HSE06@PBE gives the Ga$_5$InP$_3$As$_3$ (10$\bar{1}$0) surface in P31m, #157 (12.0 Å thick layer) an electron affinity of 3.66 eV.
DFT (PBE) predicts that a neutral arsenic vacancy defect (VAs) (next to 4 Ga) in AlGa$_4$As$_5$ in I$\bar{4}$, #82 (40-atom cell, μ$_i$ = μ$_i$(pure element)) (remark: doubtful: it includes the strain energy of another functional's geometry) has a ΔE$_f$ of 2.97 eV.
DFT (r2SCAN) predicts that the Al$_3$NiPtTi (010) surface in Amm2, #38 (5.8 Å thick layer) has an electronic DOS in a window of about ±0.2 eV centered on the Fermi energy of 0.555 states/eV per atom.
DFT (LDA) predicts that PtSrGe$_3$ in I4mm, #107 has an electronic DOS in a window of about ±0.2 eV centered on the Fermi energy of 0.320 states/eV per atom.
DFT (PBE) predicts that neutral antisite hafnium on the zirconium sublattice (HfZr) in Zr$_2$HfN$_3$ in I4/mmm, #139 (30-atom host supercell) has an average outward relaxation of the first-neighbor shell around the defect of -0.036 angstrom and a maximum host-atom displacement of 0.043 angstrom.
PBE+D4 gives the (10-10) surface of wurtzite ZnO in P63mc (8.4 Å film) an electron affinity of 4.76 eV. Measurements on the (10-10) surface of ZnO (P63mc) find an electron affinity of 4.6 eV (single crystal, (10-10) face, sputtered and annealed, extrapolated to time zero after annealing, ARUPS).
MACE-MPA-0 (machine-learned potential) predicts that a neutral aluminum vacancy defect (VAl) (site 2 of 3) in Al$_4$Cu$_2$CoIr in Cmm2, #35 (32-atom cell, μ$_i$ = μ$_i$(pure element)) has a ΔE$_f$ of 2.56 eV.
DFT (PBE) gives Na substituting for Pb (site 2 of 2) in Pb3Se2Te in C2/m (1 in 15) a lattice parameter a of 7.734 angstrom, a unit cell dimension b of 13.38 angstrom, a c-axis length of 4.452 angstrom, an average distance from the dopant site to its 6 nearest neighbors of 3.150 angstrom and a per-atom volume change ΔV/V$_0$ of -1.527 %.